Task: estimate the r²SCAN molecular dynamics result for one impact of a neutral 5 eV O atom on bare TiN(100) surface (along the surface normal, targeted 0.1 Å off the highest Ti atom, path 0.10 Å from Ti (0.2 Å deep) and 0.10 Å from N (2.2 Å deep), 0 K slab, depth zero at the host's highest atom, positive downward) (remark: the total energy wasn't well conserved; one trajectory, not a mean).
Answer: kinetic energy of the projectile (at 43.3 fs) 3.21 eV